DFT results

DFT (PBE) run on SnPtSe2S2, isolated sheet finished: E_vac − E_VBM = 5.41 eV
DFT (LDA) run on PbSb2Te4 (space group R-3m, No. 166), isolated sheet, 2 layers finished: E_vac − E_VBM = 5.04 eV